1. Co2Pt5RuSi8 (Cm): r2SCAN (remark: doubtful: it includes the strain energy of another functional's geometry) formation energy per atom -0.65 eV per atom